{"formula": "RbYSe4", "sg": "P4/nbm", "xc": "r2SCAN+rVV10", "E_f [eV/atom]": -1.4}
{"formula": "MgCrTiP3O12", "sg": "R3c", "xc": "r2SCAN+U", "E_f [eV/atom]": -2.7}
{"formula": "In4ScLiS8", "sg": "R3m", "xc": "r2SCAN meta-GGA", "E_f [eV/atom]": -1.1}
{"formula": "Sr3AgFe2O8", "sg": "Pmm2", "xc": "r2SCAN+U", "E_f [eV/atom]": -2.1}
{"formula": "Pt6AuIn", "sg": "P4/mmm", "xc": "r2SCAN meta-GGA", "E_f [eV/atom]": -0.2}
{"formula": "Ir4TaY2Ge3", "sg": "P-4m2", "xc": "r2SCAN meta-GGA", "E_f [eV/atom]": -0.8}
{"formula": "hcp Rh", "sg": "P63/mmc", "xc": "r2SCAN meta-GGA", "E_f [eV/atom]": 0.0}
{"formula": "In4Ni2Mg", "sg": "R-3m", "xc": "r2SCAN meta-GGA", "E_f [eV/atom]": -0.1}
{"formula": "C6H6", "sg": "Pbca", "xc": "r2SCAN+rVV10", "E_f [eV/atom]": 0.0}
{"formula": "BaPdZn2", "sg": "R-3m", "xc": "r2SCAN meta-GGA", "E_f [eV/atom]": -0.5}
{"formula": "Co3SrGe2", "sg": "P63/mmc", "xc": "r2SCAN meta-GGA", "E_f [eV/atom]": -0.3}
{"formula": "SrPuGeO5", "sg": "C2/c", "xc": "r2SCAN meta-GGA", "E_f [eV/atom]": -2.8}
{"formula": "VPbRbS4", "sg": "P21/m", "xc": "r2SCAN+rVV10", "E_f [eV/atom]": -1.0}
{"formula": "Y2Ni3RhP4", "sg": "P-4m2", "xc": "r2SCAN meta-GGA", "E_f [eV/atom]": -1.1}
{"formula": "PbSr5S6", "sg": "C2/m", "xc": "r2SCAN+rVV10", "E_f [eV/atom]": -2.2}
{"formula": "Mn2CoLi3O6", "sg": "C2", "xc": "r2SCAN+U", "E_f [eV/atom]": -2.0}